Calculated properties

neutral W atom interacting with a neutral Pt atom in vacuum, lowest electronic state found, relative to the separated-atom limit by scalar-relativistic Hartree-Fock (remark: not checked against measurements; lacks spin-orbit coupling, which matters here) => interaction energy (1.8 Å apart) 6.596 eV, interaction energy (2 Å apart) 2.235 eV, interaction energy (2.2 Å apart) 0.546 eV
interstitial H near the interface of amorphous SiO2 on amorphous InGaZnO4, 1.0 Å into the amorphous InGaZnO4 from interface 1, bonded to 1 O at charge +1, bonded to 2 Ga at charge -1 by HISS (remark: one site in one model; one charge is only metastable; the glass itself may hold the carrier; the same calculation in HSE06 missed its lab check) => transition level above valence band of amorphous InGaZnO4 (+1/-1) 4.43 eV
amorphous InGaZnO4 (a-InGaZnO4), Ga atom (bonded to 4 O; 3.41 Å from the defect) at interstitial H (charge -1; as H on metal; nearest metals In at 1.9 Å, Ga at 2.0 Å, Zn at 2.6 Å, Ga at 3.1 Å and Zn at 3.4 Å) by HSE06 on r2SCAN geometries (remark: such values missed their lab check; a learned potential made the glass; usually not the lowest form at this charge; the sign means little, as η is near 1) => quadrupole coupling C_Q of ⁷¹Ga -16.3 MHz
NF3 adsorbed on hydroxylated monoclinic HfO2(-111) with 2.3 × 10¹⁴ terminal and 2.3 × 10¹⁴ bridging OH per cm², coverage 0.76 × 10¹⁴ cm⁻², molecular state by r2SCAN+rVV10 (remark: not checked against measurements; at best metastable, as a reacted form is lower in r2SCAN+rVV10) => adsorption energy (negative if bound) -0.50 eV